Computed values

Calculations on the 155Gd Mössbauer spectrum of Cs3GdSb2O6 in P-3m1 with r²SCAN yield a gadolinium isomer shift δIS (rel. to source in SmPd3 matrix) of 0.57 mm/s, a nuclear quadrupole coupling constant of gadolinium of 1.07 mm/s, a Vzz(Gd) of 2.44 ×10²¹ V/m² and an EFG asymmetry parameter η at the Gd site of 0.00.

Calculations on the 155Gd Mössbauer resonance in Gd-Co-Zn compound Gd2Co3Zn14 in No. 166 with r²SCAN yield a gadolinium isomer shift δIS (rel. to source in SmPd3 matrix) of 0.51 mm/s, a nuclear quadrupole coupling constant of gadolinium of -0.50 mm/s, a Vzz(Gd) of -1.13 ×10²¹ V/m² and an EFG asymmetry parameter η at the Gd site of 0.48.

Calculations on the 155Gd Mössbauer spectrum of CsGdMnO3 in Cmcm with r²SCAN yield a gadolinium isomer shift δIS (rel. to source in SmPd3 matrix) of 0.51 mm/s, a nuclear quadrupole coupling constant of gadolinium of 8.75 mm/s, a Vzz(Gd) of 19.9 ×10²¹ V/m² and an EFG asymmetry parameter η at the Gd site of 0.53.

With r²SCAN, we obtain for the 155Gd Mössbauer spectrum of Gd3Pt2Tl3 in P-62m a gadolinium isomer shift δIS (rel. to source in SmPd3 matrix) of 0.37 mm/s, a nuclear quadrupole coupling constant of gadolinium of 5.62 mm/s, a Vzz(Gd) of 12.8 ×10²¹ V/m² and an EFG asymmetry parameter η at the Gd site of 0.52.

With r²SCAN, we obtain for the 155Gd Mössbauer resonance in Ca-Gd-Cu-Al compound CaGd2Cu2Al7 in No. 166 a gadolinium isomer shift δIS (rel. to source in SmPd3 matrix) of 0.40 mm/s, a nuclear quadrupole coupling constant of gadolinium of 1.26 mm/s, a Vzz(Gd) of 2.87 ×10²¹ V/m² and an EFG asymmetry parameter η at the Gd site of 0.00.

With r²SCAN, we obtain for the 155Gd Mössbauer resonance in Gd-Lu-Hg compound GdLuHg2 in No. 123 a gadolinium isomer shift δIS (rel. to source in SmPd3 matrix) of 0.39 mm/s, a nuclear quadrupole coupling constant of gadolinium of -0.94 mm/s, a Vzz(Gd) of -2.13 ×10²¹ V/m² and an EFG asymmetry parameter η at the Gd site of 0.00.

With r²SCAN, we obtain for the 155Gd Mössbauer resonance in KGdP2O7·2H2O in No. 14 a gadolinium isomer shift δIS (rel. to source in SmPd3 matrix) of 0.56 mm/s, a nuclear quadrupole coupling constant of gadolinium of 3.30 mm/s, a Vzz(Gd) of 7.49 ×10²¹ V/m² and an EFG asymmetry parameter η at the Gd site of 0.33.

Calculations on the 155Gd Mössbauer spectrum of GdTiGe in I4/mmm with r²SCAN yield a gadolinium isomer shift δIS (rel. to source in SmPd3 matrix) of 0.43 mm/s, a nuclear quadrupole coupling constant of gadolinium of -0.82 mm/s, a Vzz(Gd) of -1.85 ×10²¹ V/m² and an EFG asymmetry parameter η at the Gd site of 0.00.

Calculations on the 155Gd Mössbauer resonance in Gd-Hg compound GdHg in No. 221 with r²SCAN yield a gadolinium isomer shift δIS (rel. to source in SmPd3 matrix) of 0.36 mm/s and a nuclear quadrupole coupling constant of gadolinium of 0.00 mm/s.

Calculations on the 155Gd Mössbauer resonance in Ce1 Gd1 O2 S1 in No. 156 with r²SCAN yield a gadolinium isomer shift δIS (rel. to source in SmPd3 matrix) of 0.54 mm/s, a nuclear quadrupole coupling constant of gadolinium of 0.43 mm/s, a Vzz(Gd) of 0.97 ×10²¹ V/m² and an EFG asymmetry parameter η at the Gd site of 0.00.

With r²SCAN, we obtain for the 155Gd Mössbauer spectrum of Gd2ReO5 in P4/n a gadolinium isomer shift δIS (rel. to source in SmPd3 matrix) of 0.57 mm/s, a nuclear quadrupole coupling constant of gadolinium of 8.48 mm/s, a Vzz(Gd) of 19.3 ×10²¹ V/m² and an EFG asymmetry parameter η at the Gd site of 0.63.

Calculations on the 155Gd Mössbauer resonance in gadolinium niobium germanide (Gd2Nb3Ge4) in No. 62 with r²SCAN yield a gadolinium isomer shift δIS (rel. to source in SmPd3 matrix) of 0.49 mm/s, a nuclear quadrupole coupling constant of gadolinium of -2.09 mm/s, a Vzz(Gd) of -4.76 ×10²¹ V/m² and an EFG asymmetry parameter η at the Gd site of 0.77.

Calculations on the 155Gd Mössbauer spectrum of GdTiSbO6 in P312 with r²SCAN yield a gadolinium isomer shift δIS (rel. to source in SmPd3 matrix) of 0.55 mm/s, a nuclear quadrupole coupling constant of gadolinium of -1.89 mm/s, a Vzz(Gd) of -4.30 ×10²¹ V/m² and an EFG asymmetry parameter η at the Gd site of 0.00.

Calculations on the 155Gd Mössbauer resonance in sodium gadolinium telluride (NaGdTe2) in No. 166 with r2SCAN+rVV10 yield a gadolinium isomer shift δIS (rel. to source in SmPd3 matrix) of 0.54 mm/s, a nuclear quadrupole coupling constant of gadolinium of 0.03 mm/s, a Vzz(Gd) of 0.071 ×10²¹ V/m² and an EFG asymmetry parameter η at the Gd site of 0.73.

Calculations on the 155Gd Mössbauer resonance in gadolinium hafnium nitride (Gd2HfN3) in No. 164 with r²SCAN yield a gadolinium isomer shift δIS (rel. to source in SmPd3 matrix) of 0.45 mm/s, a nuclear quadrupole coupling constant of gadolinium of -2.92 mm/s, a Vzz(Gd) of -6.64 ×10²¹ V/m² and an EFG asymmetry parameter η at the Gd site of 0.00.

With r2SCAN+rVV10, we obtain for the 155Gd Mössbauer resonance in Gd1 Se4 Si1 Tl1 in No. 4 a gadolinium isomer shift δIS (rel. to source in SmPd3 matrix) of 0.57 mm/s, a nuclear quadrupole coupling constant of gadolinium of -3.04 mm/s, a Vzz(Gd) of -6.91 ×10²¹ V/m² and an EFG asymmetry parameter η at the Gd site of 0.78.

With r²SCAN, we obtain for the 155Gd Mössbauer spectrum of GdY2Mg3ZnTl2 in Amm2 a gadolinium isomer shift δIS (rel. to source in SmPd3 matrix) of 0.44 mm/s, a nuclear quadrupole coupling constant of gadolinium of 4.05 mm/s, a Vzz(Gd) of 9.20 ×10²¹ V/m² and an EFG asymmetry parameter η at the Gd site of 0.86.

Calculations on the 155Gd Mössbauer resonance in gadolinium aluminum germanide (Gd2AlGe6) in No. 12 with r²SCAN yield a gadolinium isomer shift δIS (rel. to source in SmPd3 matrix) of 0.66 mm/s, a nuclear quadrupole coupling constant of gadolinium of 1.78 mm/s, a Vzz(Gd) of 4.05 ×10²¹ V/m² and an EFG asymmetry parameter η at the Gd site of 0.87.

With r²SCAN, we obtain for the 155Gd Mössbauer spectrum of Gd3Ni6Al2 in Im-3m a gadolinium isomer shift δIS (rel. to source in SmPd3 matrix) of 0.11 mm/s, a nuclear quadrupole coupling constant of gadolinium of 7.12 mm/s, a Vzz(Gd) of 16.2 ×10²¹ V/m² and an EFG asymmetry parameter η at the Gd site of 0.00.

With r²SCAN, we obtain for the 155Gd Mössbauer resonance in Gd-Rh-Al compound Gd2RhAl3 in No. 194 a gadolinium isomer shift δIS (rel. to source in SmPd3 matrix) of 0.27 mm/s, a nuclear quadrupole coupling constant of gadolinium of 2.77 mm/s, a Vzz(Gd) of 6.29 ×10²¹ V/m² and an EFG asymmetry parameter η at the Gd site of 0.10.

Calculations on the 155Gd Mössbauer resonance in gadolinium nickel arsenide (GdNi2As2) in No. 139 with r²SCAN yield a gadolinium isomer shift δIS (rel. to source in SmPd3 matrix) of 0.68 mm/s, a nuclear quadrupole coupling constant of gadolinium of -1.17 mm/s, a Vzz(Gd) of -2.65 ×10²¹ V/m² and an EFG asymmetry parameter η at the Gd site of 0.01.

Calculations on the 155Gd Mössbauer resonance in gadolinium aluminum oxide (Gd3AlO) in No. 221 with r²SCAN yield a gadolinium isomer shift δIS (rel. to source in SmPd3 matrix) of 0.41 mm/s, a nuclear quadrupole coupling constant of gadolinium of -4.71 mm/s, a Vzz(Gd) of -10.7 ×10²¹ V/m² and an EFG asymmetry parameter η at the Gd site of 0.14.

Calculations on the 155Gd Mössbauer resonance in CsCl-type GdAl with r²SCAN yield a gadolinium isomer shift δIS (rel. to source in SmPd3 matrix) of 0.36 mm/s, a nuclear quadrupole coupling constant of gadolinium of -0.28 mm/s, a Vzz(Gd) of -0.64 ×10²¹ V/m² and an EFG asymmetry parameter η at the Gd site of 0.00.

Calculations on the 155Gd Mössbauer resonance in gadolinium palladium oxide (Gd2Pd2O5) in No. 84 with r²SCAN yield a gadolinium isomer shift δIS (rel. to source in SmPd3 matrix) of 0.57 mm/s, a nuclear quadrupole coupling constant of gadolinium of 1.79 mm/s, a Vzz(Gd) of 4.07 ×10²¹ V/m² and an EFG asymmetry parameter η at the Gd site of 0.00.